Simulation summary

Ta<sub>2</sub>W<sub>5</sub> (space group C2/m, monoclinic) / LAK / density of states within about 0.2 eV of the Fermi level 0.379 states/eV per atom
TiCo<sub>7</sub> (space group P-6m2, hexagonal), (0001) in-plane biaxial strain of -0.75% / DFT (PBEsol) (remark: doubtful) / density of states within about 0.2 eV of the Fermi level 1.110 states/eV per atom / spin polarisation near the Fermi level -51.21 % / largest spin moment on one atom 1.409 μB / energy relative to the unstrained cell 1.796 meV/atom / mean in-plane stress, positive in tension -3.573 GPa
Fe<sub>2</sub>Co (space group P-3m1, trigonal), (0001) in-plane biaxial strain of +2.4% / vdW-DF2 / density of states within about 0.2 eV of the Fermi level 0.575 states/eV per atom / mean Fermi velocity 4.536 10⁵ m/s / spin polarisation near the Fermi level -50.81 % / largest spin moment on one atom 2.579 μB
Sn<sub>2</sub>Zr<sub>2</sub>O (space group P4/mmm, tetragonal) / BEEF-vdW / density of states within about 0.2 eV of the Fermi level 0.755 states/eV per atom